Calculated properties

Mo2NiAg (Pmm2)
functional: PBE
density ρ: 9.985 g/cm³
mean nearest-neighbour (NN) spacing: 2.665 Å
a: 2.685 Å
b lattice parameter: 4.442 Å
unit cell dimension c: 4.999 Å
mean interatomic distance between nickel and its 12 nearest neighbouring atoms: 2.759 Å

tin diselenide (SnSe₂), nanosheet, double layer, interlayer rotation 180°, Se–Se eclipsed across the interface
functional: PBE+D3(BJ)
bilayer E_bind per unit area: 0.198 J/m²

cobalt dioxide (CoO₂), nanosheet, two monolayers in the same orientation, oxygen above oxygen
functional: LDA+U
valence band maximum below the vacuum level: 8.54 eV

zirconium disulfide (ZrS₂), nanosheet, parallel-stacked bilayer with S directly above non-interfacial S
functional: PBE+D3(BJ)
a: 3.640 Å
mean nearest-neighbour (NN) spacing: 2.559 Å
vertical distance between the top and bottom atoms: 8.670 Å
interlayer separation d (center to center): 5.747 Å

ordered Hf₀.₅Zr₀.₅Cl₄ (P1̄), 2/2 SL
functional: r2SCAN+D3(BJ)
ΔHf: -2.15 eV/atom

ordered InSe₀.₅S₀.₅, nanosheet, 180°-twisted bilayer, S-on-Se stacking
functional: PBE+D3(BJ)
theoretical smallest direct gap: 1.382 eV

Ga₄SbPAs₂ (Pm), 1/1 SL
functional: GFN1-xTB (tight binding)
atomic volume: 24.8 Å3/atom

Li2Al3Ag3 (Pmmm), 1 + 1 superlattice
functional: r2SCAN
electronic density of states near the Fermi level (within about 0.4 eV): 0.217 states/eV per atom

SnPbSi₂Ge₄ (P3m1), 1/1 SL
functional: PBEsol
density ρ: 5.486 g/cm³
mean nearest-neighbour (NN) spacing: 2.483 Å
a: 4.147 Å
unit cell dimension c: 13.67 Å
mean interatomic distance between tin and its 4 nearest neighbouring atoms: 2.585 Å
mean interatomic distance between lead and its 4 nearest neighbouring atoms: 2.633 Å

ordered CsI₀.₅Br₀.₅ (Pmma), 4/4 SL
functional: PBEsol
density ρ: 4.641 g/cm³
mean nearest-neighbour (NN) spacing: 3.723 Å
a: 6.246 Å
b lattice parameter: 4.388 Å
unit cell dimension c: 24.68 Å
mean interatomic distance between iodine and its 8 nearest neighbouring atoms: 3.858 Å

2H-WSe2 (P63/mmc)
functional: HSE06
theoretical bandgap energy: 1.31 eV
measured: band gap = 1.2 eV (n-type)

GaS, sheet
functional: optB88-vdW
valence band maximum below the vacuum level: 6.55 eV

TiNbRe2 (C2/m)
functional: LAK
electronic density of states near the Fermi level (within about 0.4 eV): 0.569 states/eV per atom

MnCoAs (F4̄3m)
functional: PBE
magnetic moment per atom: 1.00 μB/atom

WSeTe, nanosheet, bilayer, one layer rotated by 180°, Te at the hollow site
functional: rSCAN
remark: doubtful
CBM depth below vacuum: 4.56 eV

Y2Fe2CuNi6Pt (P-6m2), 2 + 2 superlattice
functional: PBEsol
theoretical bandgap energy: 0.00 eV